{"formula": "O2 adsorbed on Ru(10-15) precovered with 2.4 Me-amd per nm²", "case": "1.69 nm² cell, Me-amd: N,N'-dimethylacetamidinate", "xc": "rev-vdW-DF2", "remark": "an adsorbed state may be short-lived; it may split as it lands", "shortest bond from adsorbate O to surface Ru [Å]": 1.93, "O-O bond length within the adsorbate [Å]": 1.46}